Computed values

Compound	Symmetry	System	Functional	Calculated bandgap [eV]	expt.
CsCrF3	I4/mcm, no. 140	-	HSE06	4.3	-
Os3Sb2As4	P2_1/c, no. 14	spin-restricted	r2SCAN	0.7	-
LiCoNbO4	Cmc21	-	r²SCAN+U	2.7	-
Nb2Ru3GeSi	R3m, no. 160	spin-restricted	r2SCAN	0.2	-
K2Cr5O10	C2/m, no. 12	-	r²SCAN+U	0.0	-
Ta3As2O10F	C2, no. 5	-	r²SCAN+rVV10	3.1	-
ordered RbNa0.5Li0.5Te	Pccm, no. 49	-	r²SCAN+rVV10	2.7	-
Na3TaS4	P-421c	-	r²SCANh	3.2	-
Li3Mn2SnAs	P4mm	-	r2SCAN	0.3	-
monoclinic BaBiO3	C2/m, no. 12	-	HSE06	0.7	-
ZrMn4P2	P42/mnm	-	r2SCAN	0.0	-
Re2CuAl2	I4/mmm, no. 139	-	r2SCAN	0.0	-
Na2CdS2	Iba2, no. 45	-	r2SCAN	2.4	-
Cs3BiF6	P2_1/c, no. 14	-	HSE06	6.3	-
Rb2SnI6	P2_1/c, no. 14	-	HSE06	1.4	-
BaYCo2O5	P4/mmm, no. 123	-	r²SCAN+U+rVV10	0.0	-
MgTe2	Pnnm	-	HSE06	1.4	-
YCu3S3	R-3, no. 148	-	HSE06	2.2	YCu3S3 (trigonal, P-3): band gap 1.78 eV (conductivity)
TlAgTe2	I-42d	no spin	r²SCAN+rVV10	0.0	TlAgTe2 (phase not stated): band gap 0.6 eV
ZnBe2N2	P6_3mc, no. 186	-	HSE06	3.7	-
Hg2ZnWO6	R-3, no. 148	-	r2SCAN	1.8	-
Rb2NiPdF6	P4/mmm, no. 123	-	HSE06	3.6	-
V2P	P4/nmm, no. 129	-	PBE	0.0	-
CsPS3	R3, no. 146	-	r²SCAN+rVV10	3.0	-